Q: What does DFT-HSE06 give for rutile VO₂ (remark: doubtful: it includes the strain energy of another functional's geometry)?
A: The E_f is -2.52 eV per atom.
In the lab, VO2 (P42/mnm) shows a formation enthalpy of -713 kJ/mol, or -2.46 eV/atom (tetragonal).

Q: What does SevenNet-0 (machine-learned potential) give for CuAl2-type AgIn₂?
A: The E_f is -0.05 eV per atom.

Q: What does MACE-MPA-0 (machine-learned potential) give for SrMgCoGa2 (P4/mmm)?
A: The E_f is -0.27 eV per atom.

Task: estimate the SCAN+rVV10 result for Ba2PtCu (R3m) (remark: doubtful: it includes the strain energy of another functional's geometry).
Answer: E_f -0.51 eV per atom

Q: What does DFT-r2SCAN give for MoWB₂O₈ (P-4, #81) (2/2 SL)?
A: The E_f is -2.06 eV per atom.

Task: estimate the DFT-PBEsol result for Cu₄Sn₂BiSb (P-6m2, #187) (1/1 SL).
Answer: E_f -0.02 eV per atom

Q: What does vdW-DF-C09 give for YPtPdIn (P63mc) (remark: doubtful: it includes the strain energy of another functional's geometry)?
A: The E_f is -0.91 eV per atom.

Task: estimate the DFT-r2SCAN result for Hf₄Zr₃Ti₃Rh₂ (R-3m, #166) (2/2 SL).
Answer: E_f -0.26 eV per atom

Q: What does DFT-PBEsol give for MnCo₂Al₄ (P4/mmm, #123) (remark: not the ground state)?
A: The E_f is -0.42 eV per atom.

Q: What does DFT-r2SCAN give for Ag2InGaO4 (P2/m) (1 + 1 superlattice)?
A: The E_f is -1.33 eV per atom.

Task: estimate the HSE06+D3(BJ) result for TaNbS (P2₁/m, #11) (2/2 SL).
Answer: E_f -0.86 eV per atom

Q: What does DFT-PBEsol give for MgHf₂In (P4/mmm, #123)?
A: The E_f is -0.08 eV per atom.

Q: What does DFT-r2SCAN give for Pd4TeS (P-3m1) (2 + 2 superlattice)?
A: The E_f is -0.18 eV per atom.

Task: estimate the rVV10 result for TaWS₄ (R3m, #160) (2/2 SL).
Answer: E_f -1.01 eV per atom

Q: What does DFT-r2SCAN give for MnNiN (P2/m, #10) (1/1 SL) (remark: doubtful: it includes the strain energy of another functional's geometry)?
A: The E_f is -0.15 eV per atom.

Task: estimate the SevenNet-l3i5 (machine-learned potential) result for cubic BaPbO₃.
Answer: E_f -1.68 eV per atom

Q: What does DFT-r2SCAN give for cubic LaAlO₃ (Pm-3m, #221)?
A: The E_f is -3.68 eV per atom.
Experimentally, La2Al2O6 (R-3c) has a formation enthalpy of -3588 kJ/mol (298 K).

Q: What does MACE-MPA-0 (machine-learned potential) give for Cu₂AlGaO₄ (P-3m1, #164) (1/1 SL)?
A: The E_f is -1.83 eV per atom.

Task: estimate the MS-B86bl result for FrKAgAuTe₂ (P3m1, #156) (1/1 SL).
Answer: E_f -0.67 eV per atom

Task: estimate the MS2 result for Ti₂AgAu (Pmm2, #25) (1/1 SL) (remark: doubtful: it includes the strain energy of another functional's geometry).
Answer: E_f -0.24 eV per atom

Q: What does AM05 give for scheelite CaWO₄ (remark: doubtful: it includes the strain energy of another functional's geometry)?
A: The E_f is -2.58 eV per atom.
When CaWO4 (I41/a) is measured, the formation enthalpy is -392.5 kcal/mol (298 K).

Q: What does r2SCAN-L give for Hf2V4AsP (Amm2) (1 + 1 superlattice) (remark: doubtful: it includes the strain energy of another functional's geometry)?
A: The E_f is -0.64 eV per atom.

Task: estimate the r2SCAN+rVV10 result for Al₂B₂N₃Sb (R3m, #160).
Answer: E_f -0.62 eV per atom

Task: estimate the DFT-HSE06 result for Cr6SnGe (P-6m2) (1 + 1 superlattice).
Answer: E_f 0.93 eV per atom